rev-vdW-DF2 run on trigonal SbTe2 (space group P-3m1, trigonal), (10-12) surface finished: surface energy = 0.4 J/m²
DFT (r2SCAN) run on Y15CrAu16 (space group Fm-3m), (111) surface finished: surface energy = 1.1 J/m²
DFT (r2SCAN) run on KZrS2 (space group R-3m), (10-17) surface finished: surface energy = 0.4 J/m²
r2SCAN+U+rVV10 run on triclinic titanium vanadium oxide Ti4VO8 (space group P1, triclinic), (1-10) surface (remark: may be polar) finished: surface energy = 1.1 J/m²
DFT (r2SCAN) run on N-wollastonite (YSiO2N) (space group C2/c, monoclinic), (010) surface finished: surface energy = 1.6 J/m²
DFT (r2SCAN) run on tetragonal magnesium beryllium oxide MgBeO2 (space group I-42d, tetragonal), (102) surface finished: surface energy = 1.4 J/m²
r2SCAN+rVV10 run on rhombohedral calcium zirconium nitride CaZrN2 (space group R-3m, rhombohedral), (10-14) surface finished: surface energy = 1.3 J/m²
DFT (r2SCAN) run on Nd3TlN (space group Pm-3m), (210) surface finished: surface energy = 1.2 J/m²
r2SCAN+U run on tetragonal rubidium magnesium vanadium oxide Rb2MgV2O7 (space group P-42_1m, tetragonal), (001) surface finished: surface energy = 0.4 J/m²
r2SCAN+rVV10 run on orthorhombic carbon subsulfide (space group Cmce, orthorhombic), (112) surface finished: surface energy = 0.1 J/m²
DFT (r2SCAN) run on cubic scandium cobalt telluride Sc12Co6Te (space group Im-3, cubic), (110) surface finished: surface energy = 1.2 J/m²
r2SCAN+rVV10 run on Li3CuO3 (space group P42/mnm), (101) surface finished: surface energy = 0.8 J/m²
DFT (r2SCAN) run on tetragonal Cd2OTe (space group I-42d, tetragonal), (110) surface finished: surface energy = 0.4 J/m²
DFT (r2SCAN) run on Y17InIr6O36 (space group P1), (011) surface (remark: may be polar) finished: surface energy = 1.6 J/m²
DFT (r2SCAN) run on tetragonal hafnium niobium germanide Hf2NbGe2 (space group P4/mbm, tetragonal), (210) surface finished: surface energy = 2.3 J/m²
DFT (r2SCAN) run on monoclinic niobium molybdenum silicide Nb5Mo5Si6 (space group Cm, monoclinic), (11-1) surface finished: surface energy = 2.4 J/m²
r2SCAN+rVV10 run on Bi14Te13Se8 (space group R-3), (0001) surface finished: surface energy = 0.1 J/m²
DFT (r2SCAN) run on Ta5Ga3 (space group I4/mcm), (112) surface finished: surface energy = 2.5 J/m²
DFT (r2SCAN) run on tetragonal nickel aluminum germanide Ni6AlGe (space group P4/mmm, tetragonal), (113) surface finished: surface energy = 2.1 J/m²
r2SCAN+rVV10 run on Ba2ZrO3 (space group Immm), (105) surface finished: surface energy = 0.9 J/m²
DFT (r2SCAN) run on tetragonal Ba8Sr7MgTi16O48 (space group I4/mmm, tetragonal), (001) surface (remark: perhaps lowered by a distortion) finished: surface energy = 1.2 J/m²
DFT (r2SCAN) run on cubic IrZn3 intermetallic (space group Pm-3m, cubic), (211) surface finished: surface energy = 1.3 J/m²
r2SCAN+rVV10 run on orthorhombic MgZn2Te2S (space group Imm2, orthorhombic), (010) surface finished: surface energy = 0.5 J/m²
r2SCAN+rVV10 run on Nb2C (space group Pnma), (212) surface finished: surface energy = 3.4 J/m²